## In0.1875Ga0.8125As0.25Sb0.75–In0.5Al0.5As0.5Sb0.5 heterointerface on GaSb(001)
HSE06+SOC results
CBM of In0.5Al0.5As0.5Sb0.5 relative to In0.1875Ga0.8125As0.25Sb0.75: 0.298 eV
VBM of In0.1875Ga0.8125As0.25Sb0.75 relative to In0.5Al0.5As0.5Sb0.5: 0.423 eV
calculated bandgap of In0.1875Ga0.8125As0.25Sb0.75: 0.313 eV
calculated bandgap of In0.5Al0.5As0.5Sb0.5: 1.03 eV

## In0.5Ga0.5As–GaAs0.4375Sb0.5625 heterointerface on InP(001)
HSE06+SOC results
CBM of GaAs0.4375Sb0.5625 relative to In0.5Ga0.5As: 0.470 eV
VBM of In0.5Ga0.5As relative to GaAs0.4375Sb0.5625: -0.429 eV
calculated bandgap of In0.5Ga0.5As: 0.652 eV
calculated bandgap of GaAs0.4375Sb0.5625: 0.693 eV

## In0.4375Al0.5625P–MgS heterointerface on Ge(110)
HSE06+SOC results
remark: this method failed a lab check: barrier for electrons
CBM of MgS relative to In0.4375Al0.5625P: 0.384 eV

## In0.5625Ga0.4375As0.625P0.375/In0.0625Al0.9375As on InP(001)
HSE06+SOC results
CBM of In0.0625Al0.9375As relative to In0.5625Ga0.4375As0.625P0.375: 0.516 eV
VBM of In0.5625Ga0.4375As0.625P0.375 relative to In0.0625Al0.9375As: 0.245 eV
calculated bandgap of In0.5625Ga0.4375As0.625P0.375: 0.899 eV
calculated bandgap of In0.0625Al0.9375As: 1.66 eV

## GaAs0.0625Sb0.9375–AlAs heterointerface on In0.495Ga0.505As(110)
HSE06+SOC results
CBM of AlAs relative to GaAs0.0625Sb0.9375: 0.0760 eV
VBM of GaAs0.0625Sb0.9375 relative to AlAs: 1.36 eV
calculated bandgap of GaAs0.0625Sb0.9375: 0.388 eV
calculated bandgap of AlAs: 1.82 eV

## In0.75Ga0.25As0.4375P0.5625–In0.3125Al0.6875As heterointerface on InP(001)
HSE06+SOC results
CBM of In0.3125Al0.6875As relative to In0.75Ga0.25As0.4375P0.5625: 0.647 eV
VBM of In0.75Ga0.25As0.4375P0.5625 relative to In0.3125Al0.6875As: 0.0628 eV
calculated bandgap of In0.75Ga0.25As0.4375P0.5625: 0.999 eV
calculated bandgap of In0.3125Al0.6875As: 1.71 eV

## In0.5Ga0.5As/In0.625Al0.375As on InP(001)
HSE06+SOC results
CBM of In0.625Al0.375As relative to In0.5Ga0.5As: 0.335 eV
VBM of In0.5Ga0.5As relative to In0.625Al0.375As: 0.162 eV
calculated bandgap of In0.5Ga0.5As: 0.652 eV
calculated bandgap of In0.625Al0.375As: 1.15 eV

## Ge–CdS heterointerface on In0.3125Ga0.6875As(110)
HSE06+SOC results
remark: this method failed a lab check: barrier for electrons
CBM of CdS relative to Ge: -0.0835 eV
measured: the interface of Ge with CdS: conduction band offset 0 eV (in size, amorphous Ge on cleaved CdS, photoemission)

## Zn0.4375Cd0.5625Se–Zn0.1875Mg0.8125Se0.75Te0.25 heterointerface on InP(001)
HSE06+SOC results
CBM of Zn0.1875Mg0.8125Se0.75Te0.25 relative to Zn0.4375Cd0.5625Se: 0.944 eV
VBM of Zn0.4375Cd0.5625Se relative to Zn0.1875Mg0.8125Se0.75Te0.25: 0.0671 eV
calculated bandgap of Zn0.4375Cd0.5625Se: 1.68 eV
calculated bandgap of Zn0.1875Mg0.8125Se0.75Te0.25: 2.70 eV

## In0.125Ga0.875As–In0.5625Al0.25Ga0.1875P heterointerface on In0.125Ga0.875As(001)
HSE06+SOC results
CBM of In0.5625Al0.25Ga0.1875P relative to In0.125Ga0.875As: 0.452 eV
VBM of In0.125Ga0.875As relative to In0.5625Al0.25Ga0.1875P: 0.612 eV
calculated bandgap of In0.125Ga0.875As: 1.05 eV
calculated bandgap of In0.5625Al0.25Ga0.1875P: 2.12 eV

## GaAs0.375Sb0.625–In0.25Al0.75As heterointerface on InP(001)
HSE06+SOC results
CBM of In0.25Al0.75As relative to GaAs0.375Sb0.625: 0.251 eV
VBM of GaAs0.375Sb0.625 relative to In0.25Al0.75As: 0.854 eV
calculated bandgap of GaAs0.375Sb0.625: 0.648 eV
calculated bandgap of In0.25Al0.75As: 1.75 eV

## GaAs0.0625Sb0.9375–AlAs heterointerface on In0.875Ga0.125As0.1875P0.8125(110)
HSE06+SOC results
CBM of AlAs relative to GaAs0.0625Sb0.9375: 0.0743 eV
VBM of GaAs0.0625Sb0.9375 relative to AlAs: 1.36 eV
calculated bandgap of GaAs0.0625Sb0.9375: 0.390 eV
calculated bandgap of AlAs: 1.82 eV

## GaAs0.5Sb0.5–In0.125Al0.875As heterointerface on In0.15Ga0.85As(001)
HSE06+SOC results
CBM of In0.125Al0.875As relative to GaAs0.5Sb0.5: 0.0377 eV
VBM of GaAs0.5Sb0.5 relative to In0.125Al0.875As: 1.06 eV
calculated bandgap of GaAs0.5Sb0.5: 0.844 eV
calculated bandgap of In0.125Al0.875As: 1.95 eV

## In0.1875Ga0.8125As0.6875Sb0.3125–AlAs0.5625Sb0.4375 heterointerface on InP(001)
HSE06+SOC results
CBM of AlAs0.5625Sb0.4375 relative to In0.1875Ga0.8125As0.6875Sb0.3125: 0.579 eV
VBM of In0.1875Ga0.8125As0.6875Sb0.3125 relative to AlAs0.5625Sb0.4375: 0.405 eV
calculated bandgap of In0.1875Ga0.8125As0.6875Sb0.3125: 0.569 eV
calculated bandgap of AlAs0.5625Sb0.4375: 1.55 eV

## NaTaO3–LaAl0.25Sc0.75O3 heterointerface on LaAl0.25Sc0.75O3(001)
a dielectric-dependent hybrid+SOC results
remark: this method failed a lab check: barrier for electrons
CBM of LaAl0.25Sc0.75O3 relative to NaTaO3: 2.25 eV

## LaGaO3–NaSbO3 heterointerface on LaAl0.5Ga0.5O3(001)
a dielectric-dependent hybrid+SOC results
remark: this method failed a lab check: barrier for electrons
CBM of NaSbO3 relative to LaGaO3: -3.01 eV

## GaAs0.3125Sb0.6875–In0.25Al0.75As heterointerface on In0.375Ga0.625As(001)
HSE06+SOC results
CBM of In0.25Al0.75As relative to GaAs0.3125Sb0.6875: 0.110 eV
VBM of GaAs0.3125Sb0.6875 relative to In0.25Al0.75As: 1.06 eV
calculated bandgap of GaAs0.3125Sb0.6875: 0.695 eV
calculated bandgap of In0.25Al0.75As: 1.86 eV

## In0.375Ga0.625As0.4375Sb0.5625–In0.125Al0.875As0.1875Sb0.8125 heterointerface on InAs(001)
HSE06+SOC results
CBM of In0.125Al0.875As0.1875Sb0.8125 relative to In0.375Ga0.625As0.4375Sb0.5625: 0.908 eV
VBM of In0.375Ga0.625As0.4375Sb0.5625 relative to In0.125Al0.875As0.1875Sb0.8125: 0.250 eV
calculated bandgap of In0.375Ga0.625As0.4375Sb0.5625: 0.323 eV
calculated bandgap of In0.125Al0.875As0.1875Sb0.8125: 1.48 eV

## In0.4375Ga0.5625As–Al0.3125Ga0.6875P0.6875Sb0.3125 heterointerface on GaAs(001)
HSE06+SOC results
CBM of Al0.3125Ga0.6875P0.6875Sb0.3125 relative to In0.4375Ga0.5625As: 0.604 eV
VBM of In0.4375Ga0.5625As relative to Al0.3125Ga0.6875P0.6875Sb0.3125: 0.116 eV
calculated bandgap of In0.4375Ga0.5625As: 0.784 eV
calculated bandgap of Al0.3125Ga0.6875P0.6875Sb0.3125: 1.50 eV

## Ge–Si0.4375Ge0.5625 heterointerface on Si0.4375Ge0.5625(110)
HSE06+SOC results
CBM of Si0.4375Ge0.5625 relative to Ge: -0.0614 eV
VBM of Ge relative to Si0.4375Ge0.5625: 0.464 eV
calculated bandgap of Ge: 0.578 eV
calculated bandgap of Si0.4375Ge0.5625: 0.981 eV

## In0.4375Ga0.5625As–In0.5Al0.1875Ga0.3125P heterointerface on GaAs(001)
HSE06+SOC results
CBM of In0.5Al0.1875Ga0.3125P relative to In0.4375Ga0.5625As: 0.649 eV
VBM of In0.4375Ga0.5625As relative to In0.5Al0.1875Ga0.3125P: 0.727 eV
calculated bandgap of In0.4375Ga0.5625As: 0.784 eV
calculated bandgap of In0.5Al0.1875Ga0.3125P: 2.16 eV

## β-Al0.25In0.25Ga1.5O3–β-Al1.5Ga0.5O3 heterointerface on β-Al0.25Ga1.75O3(010)
a dielectric-dependent hybrid+SOC results
CBM of β-Al1.5Ga0.5O3 relative to β-Al0.25In0.25Ga1.5O3: 1.52 eV
calculated bandgap of β-Al0.25In0.25Ga1.5O3: 5.04 eV
calculated bandgap of β-Al1.5Ga0.5O3: 6.71 eV

## In0.4375Ga0.5625Sb/AlAs0.25Sb0.75 on In0.125Al0.875Sb(001)
HSE06+SOC results
CBM of AlAs0.25Sb0.75 relative to In0.4375Ga0.5625Sb: 0.421 eV
VBM of In0.4375Ga0.5625Sb relative to AlAs0.25Sb0.75: 0.519 eV
calculated bandgap of In0.4375Ga0.5625Sb: 0.279 eV
calculated bandgap of AlAs0.25Sb0.75: 1.22 eV

## InAs–In0.5Al0.5As0.75Sb0.25 heterointerface on AlSb(001)
HSE06+SOC results
CBM of In0.5Al0.5As0.75Sb0.25 relative to InAs: 0.657 eV
VBM of InAs relative to In0.5Al0.5As0.75Sb0.25: -0.0421 eV
calculated bandgap of InAs: 0.175 eV
calculated bandgap of In0.5Al0.5As0.75Sb0.25: 0.791 eV